DFT results

At the r2SCAN with a full core hole level, an O atom (of a hydroxyl; neighbours Zn at 2.05 Å (which has 4 O), In at 2.20 Å (6 O), In at 2.50 Å (6 O); H at 0.970 Å; 0.97 Å from the defect) at interstitial H (charge +1; as a hydroxyl; nearest metals Zn at 2.4 Å, In at 2.5 Å, Zn at 2.7 Å, In at 2.7 Å and Ga at 3.0 Å) in amorphous phase of In-Ga-Zn-O with 2:1:3 cation stoichiometry (remark: such values missed their lab check; a learned potential made the glass; includes a lasting rearrangement of the glass) shows an O K-edge XAS onset shift vs. the same atom in the defect-free structure of 1.55 eV and an E_centroid(with defect) − E_centroid(without defect) for the same atom's O K-edge absorption of 0.62 eV.
According to LAK with a full core hole on r2SCAN geometries, an O atom (of a hydroxyl; neighbours Zn at 1.90 Å (which has 4 O), Zn at 1.95 Å (4 O), Zn at 2.03 Å (5 O); H at 1.032 Å; 1.03 Å from the defect) at interstitial H (charge +1; as a hydroxyl; nearest metals Zn at 2.3 Å, Zn at 2.4 Å, Zn at 2.5 Å, Ga at 2.6 Å and In at 2.9 Å) in amorphous InGaZnO4 (cooled at 3 K/ps) (remark: such values missed their lab check; a learned potential made the glass; includes a lasting rearrangement of the glass) has an O K-edge XAS onset shift vs. the same atom in the defect-free structure of 1.39 eV and an E_centroid(with defect) − E_centroid(without defect) for the same atom's O K-edge absorption of 1.27 eV.
At the r2SCAN with a full core hole level, an O atom (neighbours Ga at 1.92 Å (which has 4 O), Ga at 2.00 Å (4 O), Ga at 2.01 Å (5 O), Ga at 2.34 Å (5 O); 2.07 Å from the defect) at an O vacancy (charge +2; the missing O was bonded to 3 Ga; nearest metals Ga at 1.7 Å, Ga at 2.1 Å, Ga at 2.8 Å, Ga at 3.1 Å and Ga at 3.6 Å) in amorphous Ga2O3 (remark: such values missed their lab check; a learned potential made the glass; includes a lasting rearrangement of the glass) shows an O K-edge XAS onset shift vs. the same atom in the defect-free structure of -0.41 eV and an E_centroid(with defect) − E_centroid(without defect) for the same atom's O K-edge absorption of -0.51 eV.
According to LAK with a full core hole on r2SCAN geometries, an O atom (neighbours Zn at 1.96 Å (which has 4 O), Zn at 1.97 Å (3 O), Zn at 2.05 Å (4 O), Zn at 2.09 Å (4 O); 2.95 Å from the defect) at an O vacancy (charge 0; the missing O was bonded to 2 Ga and 1 Zn; nearest metals Ga at 1.6 Å, Ga at 1.8 Å, Zn at 2.5 Å, Zn at 3.0 Å and Zn at 3.4 Å) in non-crystalline Ga-Zn oxide of metal composition Ga:Zn = 1:5 (remark: such values missed their lab check; a learned potential made the glass) has an O K-edge XAS onset shift vs. the same atom in the defect-free structure of -0.08 eV and an E_centroid(with defect) − E_centroid(without defect) for the same atom's O K-edge absorption of -0.01 eV.